DFT results

With HSE06@PBE, we obtain for a (11-20)-oriented surface of rhombohedral Li2NbBiO6 (R-3, No. 148) (7.8 Å film) an ionization potential of 8.35 eV.
With r2SCAN+D3(BJ), we obtain for a free-standing 2D crystal of monoclinic ordered In0.5Ga0.5Se (Cm, No. 8) (2 layers) (remark: doubtful) an ionization potential of 5.91 eV.
With hybrid DFT (HSE06), we obtain for a sheet of SnBiSbTe4 (R3m) (2 layers) (remark: doubtful) an ionization potential of 5.04 eV.
Calculations on a (101)-oriented surface of tetragonal KAlTe2 (I4/mcm, No. 140) (10.7 Å film) with DFT-LDA yield an ionization potential of 4.91 eV.
Calculations on the (11-20) surface of InGaAsP (P3m1) (4.1 Å film) with r2SCAN+D4 yield an ionization potential of 5.78 eV.
With DFT (PBE), we obtain for a (110)-oriented surface of c-BN (6.4 Å film) an ionization potential of 6.52 eV.
Calculations on a (11-20)-oriented surface of rhombohedral ordered Mg0.75Zn0.25O (R-3m, No. 166) (4.5 Å film) with DFT (PBE) yield an ionization potential of 4.34 eV.
Calculations on a free-standing 2D crystal of 1T-SnS2 (2 layers) with r2SCAN+D3(BJ)-ATM yield an ionization potential of 7.09 eV. In the lab, SnS2 (P-3m1) shows an ionisation energy of 6.44 eV (single crystal, 300 K, slight surface contamination, possible band bending, XPS).
With PBE0@PBE, we obtain for a free-standing 2D crystal of rhombohedral SbBr3 (R-3, No. 148) (4 layers) an ionization potential of 7.52 eV.
With DFT-LDA, we obtain for a sheet of Bi5SbTe9 (Cm) (2 layers) an ionization potential of 5.32 eV.
Calculations on a free-standing 2D crystal of ordered Al0.25Ga0.75Te with DFT (r2SCAN) yield an ionization potential of 5.18 eV.
Calculations on a (100)-oriented surface of tetragonal ordered SrZr0.5Ti0.5O3 (I4/m, No. 87) (11.2 Å film) with DFT (PBEsol) yield an ionization potential of 6.18 eV.
Calculations on a free-standing 2D crystal of monoclinic ordered GeSb2Se0.5Te3.5 (Cm, No. 8) (2 layers) with r2SCAN+rVV10 (remark: doubtful) yield an ionization potential of 4.26 eV.
With DFT (r2SCAN), we obtain for the (10-10) surface of CsCdBr3 (P63/mmc) (19.8 Å film) an ionization potential of 6.08 eV.
Calculations on a slab cut parallel to the (010) plane of Cd2SnO4 (about 10 Å thick, with Zn for the outermost Cd) with DFT (PBEsol) yield an ionization potential of 6.75 eV.
Calculations on a (11-20)-oriented surface of rhombohedral MgSnAs2 (R3m, No. 160) (8.6 Å film) with DFT (r2SCAN) yield an ionization potential of 5.36 eV.
With DFT (PBEsol), we obtain for a (110)-oriented surface of tetragonal Ca3CdO4 (P4/mmm, No. 123) (7.1 Å film) an ionization potential of 4.21 eV.
With DFT (PBE), we obtain for a free-standing 2D crystal of ZrSn2SeS5 (remark: doubtful) an ionization potential of 6.35 eV.
Calculations on a free-standing 2D crystal of rhombohedral ordered GaSe0.5S0.5 (R3m, No. 160) (2 layers) with HSE06@PBE (remark: doubtful) yield an ionization potential of 6.40 eV.
Calculations on a (001)-oriented surface of monoclinic AlTaO4 (P2/c, No. 13) (7.3 Å film) with SCAN yield an ionization potential of 6.93 eV.
With DFT (r2SCAN), we obtain for a free-standing 2D crystal of ordered Sn0.5Ge0.5Te0.75Se0.25 (remark: doubtful) an ionization potential of 4.00 eV.
Calculations on a free-standing 2D crystal of rhombohedral Sb2Te3 (R-3m, No. 166) (3 layers) with r2SCAN+rVV10 yield an ionization potential of 4.62 eV.
With DFT (PBE), we obtain for a (11-20)-oriented surface of trigonal ordered In0.25Ga0.75P (P3m1, No. 156) (5.9 Å film) an ionization potential of 5.59 eV.
Calculations on the (001) surface of HfZrO4 (P21/c) (10.7 Å film) with DFT (r2SCAN) yield an ionization potential of 6.82 eV.
With DFT (PBEsol), we obtain for a (11-20)-oriented surface of rhombohedral ScZnInO4 (R3m, No. 160) (8.6 Å film) an ionization potential of 5.44 eV.
Calculations on the (100) surface of rutile SnO2 (P42/mnm) (7.2 Å film) with HSE06@PBE yield an ionization potential of 9.16 eV. Experimentally, SnO2 (P42/mnm) has an ionisation energy of 7.9 eV.
With HSE06@PBE, we obtain for a free-standing 2D crystal of trigonal HfSSe (P3m1, No. 156) (4 layers) (remark: doubtful) an ionization potential of 6.10 eV.
With r2SCAN+D3(BJ), we obtain for a free-standing 2D crystal of trigonal CuI (P3m1, No. 156) (2 layers) an ionization potential of 4.91 eV. In the lab, CuI (F-43m) shows an ionisation energy of 5.2 eV.
With optB88-vdW, we obtain for a free-standing 2D crystal of trigonal ZrSSe (P3m1, No. 156) (4 layers) (remark: doubtful) an ionization potential of 5.53 eV.
Calculations on a (010)-oriented surface of orthorhombic SnSi2Ge3 (Imm2, No. 44) (18.2 Å film, hydrogen-capped) with HSEsol yield an ionization potential of 4.57 eV.
With DFT-LDA, we obtain for a free-standing 2D crystal of trigonal PtS2 (P-3m1, No. 164) (4 layers) an ionization potential of 5.34 eV.
With DFT (PBEsol), we obtain for a (110)-oriented surface of cubic HgTe (F-43m, No. 216) (9.2 Å film) an ionization potential of 4.89 eV. As measured, HgTe (F-43m) has an ionisation energy of 5.5 eV (photoelectric threshold).